First-principles data

* Sr4Ti3O10 [I4/mmm]: GGA-PBEsol atomic volume 12.5 Å³/atom
* GaInSc2N4 [Ima2], at 5 gigapascals: GGA-PBEsol atomic volume 13.3 Å³/atom
* Ni2Lu2O7 [Fd-3m]: HISS atomic volume 10.1 Å³/atom
* NbHf4S8Te2 [P3m1]: r²SCAN+rVV10 atomic volume 23.3 Å³/atom